DFT results

With HSE06 ΔSCF on r2SCAN+rVV10 geometries, we obtain for a surface Zn atom (bonded to H and 3 O; 1.1 Å below the adsorbate-free surface's top heavy atom) beside intact adsorbed SiH2I2 on InGaZnO<sub>4</sub> (amorphous, bare surface) (θ = 0.86 nm⁻²) (remark: its lab check passed, but had no case like this; one small patch, and a learned potential made the glass; at best metastable, as a reacted form is lower) a zinc 2p3/2 core-electron binding energy shift (ΔCEBE) from the same level in the substrate of 1.30 eV.